According to DFT (r2SCAN), manganese (#63) has an elastic constant (C11) of 188 GPa, an elastic constant (C12) of 7.3 GPa, an elastic constant (C13) of 12.1 GPa, an elastic constant (C22) of 168 GPa, an elastic constant (C23) of 41.9 GPa and an elastic constant (C33) of 162 GPa.
According to DFT (r2SCAN), Ru<sub>5</sub>NiV<sub>4</sub> (#123) has a colour CIELAB (L*) of 83, a colour CIELAB (a*) of 0.00, a colour CIELAB (b*) of -2 and a colour CIELAB (C*) of 2.
According to r2SCAN+rVV10, InTbCaBr<sub>6</sub> (#163) has a volume of 35 Å³ per atom.
At the r2SCAN+rVV10 level, HgRb<sub>4</sub>S<sub>3</sub> (#9) shows a mean Bader basin volume (Rb) of 29.1 Å³, a mean Bader basin volume (Hg) of 26.5 Å³ and a mean Bader basin volume (S) of 40.3 Å³.
At the r2SCAN with spin–orbit coupling level, K2BaCdAs2 (Pmc21) shows a valence spin splitting of 50 meV, a valence spin splitting coefficient α of 0.60 eV Å, a conduction spin splitting of 0.00 meV and a conduction spin splitting coefficient α of 0.13 eV Å.
According to DFT (r2SCAN), Au<sub>14</sub>AgMg (#123) has a states at Fermi level with spin-orbit coupling of 0.29 per eV per atom.
At the DFT (r2SCAN) level, YMgRh4Ga2 (P4/mmm) shows a volume of 15 Å³ per atom.
At the DFT (r2SCAN) level, RhBa<sub>2</sub>SbO<sub>6</sub> (#225) shows a bulk modulus of 158 GPa.